With LDA, we obtain for a two-dimensional crystal of TaReS4 a calculated direct gap E_g,dir of 1.605 eV.